Calculated properties

LaYBi2 (R-3m), +1% biaxial strain in the (10-10) plane by DFT (PBEsol) -> density of states within about 0.2 eV of the Fermi energy 0.163 states/eV per atom, average Fermi velocity 5.961 10⁵ m/s, E(ε) − E(0) 1.674 meV atom⁻¹, direction-averaged in-plane stress σ$_{ip}$ (positive for tension) 0.825 GPa
Pt3Rh (P-6m2), on the lattice of Pt3Au by r²SCAN+rVV10 -> density of states within about 0.2 eV of the Fermi energy 1.267 states/eV per atom, average Fermi velocity 3.933 10⁵ m/s, spin polarization near the Fermi level -2.76 %, highest spin magnetic moment among all atomic sites 1.384 μ_B
orthorhombic GaTa (Cmmm, orthorhombic) by r²SCAN+rVV10 (remark: doubtful) -> density of states within about 0.2 eV of the Fermi energy 0.346 states/eV per atom
trigonal Mo$_{4}$Si$_{2}$CN (P$\bar{3}$m1, trigonal), cell parameters taken from Ti$_{4}$Si$_{2}$CN by DFT-LDA -> density of states within about 0.2 eV of the Fermi energy 0.870 states/eV per atom